Calculations on Cu5Y3 (No. 63) with r²SCAN yield a volumetric mass density of 6.47 g/cm^3, an E_compound − E_competing phases of 6 meV atom⁻¹, an E_coh of 4.22 eV atom⁻¹ and a DOS at the Fermi level of 0.62 per eV per atom.